We ran r²SCAN+D3(BJ) on Cs2SeI4 (I4/mmm) (+2.4% (001) biaxial strain) and found that its static relative permittivity is 6.7.

When Y3Mg2In (P4/mmm) is calculated with PET-OMAD-S (machine-learned potential) (remark: without LO-TO splitting), the top zone-centre optical mode is 220 1/cm.

When La4In2O (I4/mmm) is calculated with HSE06, the enthalpy of formation is -1.19 eV per atom.

When In2GaBSb2As2 (Pmm2) is calculated with PET-OMAD-S (machine-learned potential), the volume is 25.3 Å3/atom.

We ran HSEsol on Zr2VMn (R-3m) and found that its theoretical energy band gap is 0.00 eV.

We ran PBEsol on Ca2HfZrSbP3 (Pm) (-0.5% (001) biaxial strain) and found that its volume is 21.8 Å3/atom.

We ran r2SCAN on TaRh2 (P63/mmc) and found that its volume is 15.1 Å3/atom.

When P4Te3 (R-3m) is calculated with PBEsol, the volume is 21.5 Å3/atom.

When Ag3Pt4Zn (I4/mmm) (on the lattice of Mg3Pt4Zn) is calculated with optPBE-vdW, the theoretical energy band gap is 0.00 eV.

When Y2PtAl (Amm2) is calculated with PET-MAD-S 1.6 (machine-learned potential) (remark: without LO-TO splitting), the top zone-centre optical mode is 277 1/cm.

We ran PET-OMat-S (machine-learned potential) on YRh3Al2 (P6/mmm) and found that its single-crystal elastic constant C44 is 72.32 GPa, its Poisson's ratio (Voigt–Reuss–Hill average) is 0.273, its longitudinal sound velocity vl (polycrystalline) is 5.754 km s⁻¹, its polycrystalline transverse sound velocity is 3.216 km s⁻¹ and its θD^el is 414.5 K.

When CrMn2Ga (Fm-3m) ((001) biaxial strain, ε∥ = +2.4%, ε⊥ = 0) is calculated with r2SCAN (remark: doubtful: the run may have ended in a false, metastable or unconverged electronic or spin state), the net magnetic moment μ is 2.84 μB/atom.